NaTcO3 (sodium technetium oxide) [No. 62] by DFT (r2SCAN) -> highest magnetic moment on any atom 0.74 μB, μ_0M 0.00 T, modulus of the electron spin polarization P(E_F) 0.0 %, FM stabilisation energy against the most favourable competing order -53 meV per magnetic atom
Ba2LaNiO5 (barium lanthanum nickel oxide) [No. 46] by DFT (r2SCAN) -> highest magnetic moment on any atom 1.80 μB, μ_0M 0.00 T, FM stabilisation energy against the most favourable competing order -4 meV per magnetic atom
YbNi4B [P6/mmm] by DFT (r2SCAN) -> highest magnetic moment on any atom 0.46 μB, μ_0M 0.00 T, modulus of the electron spin polarization P(E_F) 0.0 %, FM stabilisation energy against the most favourable competing order -19 meV per magnetic atom
Mn3AsSe2 [R3m] by DFT (r2SCAN) -> highest magnetic moment on any atom 4.29 μB, μ_0M 0.40 T, modulus of the electron spin polarization P(E_F) 93 %, FM stabilisation energy against the most favourable competing order -64 meV per magnetic atom
LaHgCd [P63/mmc] by r2SCAN+rVV10 (remark: the magnetic order is undecided) -> highest magnetic moment on any atom 0.13 μB, μ_0M 0.04 T, modulus of the electron spin polarization P(E_F) 22 %, FM stabilisation energy against the most favourable competing order 4 meV per magnetic atom
GdYbO2F [No. 164] by DFT (r2SCAN) -> highest magnetic moment on any atom 6.81 μB, μ_0M 0.00 T, FM stabilisation energy against the most favourable competing order -4 meV per magnetic atom
Rb5BiCrO3 (rubidium bismuth chromium oxide) [No. 11] by DFT (r2SCAN) -> highest magnetic moment on any atom 1.36 μB, μ_0M 0.00 T, FM stabilisation energy against the most favourable competing order -100 meV per magnetic atom
Rh2CoGe [I4/mmm] by DFT (r2SCAN) -> highest magnetic moment on any atom 2.04 μB, μ_0M 0.63 T, modulus of the electron spin polarization P(E_F) 12 %, FM stabilisation energy against the most favourable competing order 92 meV per magnetic atom
Eu4Be3Si5 (europium beryllium silicide) [No. 187] by DFT (r2SCAN) -> highest magnetic moment on any atom 6.78 μB, μ_0M 1.40 T, modulus of the electron spin polarization P(E_F) 83 %, FM stabilisation energy against the most favourable competing order 31 meV per magnetic atom
Rb2NiFeO4 (rubidium nickel iron oxide) [No. 82] by r2SCAN+U -> highest magnetic moment on any atom 3.62 μB, μ_0M 0.18 T, FM stabilisation energy against the most favourable competing order -327 meV per magnetic atom
cubic K2CrF6 by r2SCAN+U (remark: the magnetic order is undecided) -> highest magnetic moment on any atom 1.62 μB, μ_0M 0.17 T, FM stabilisation energy against the most favourable competing order 0.0 meV per magnetic atom
Gd(SeO3)F [No. 11] by DFT (r2SCAN) -> highest magnetic moment on any atom 6.85 μB, μ_0M 0.78 T, FM stabilisation energy against the most favourable competing order 0.0 meV per magnetic atom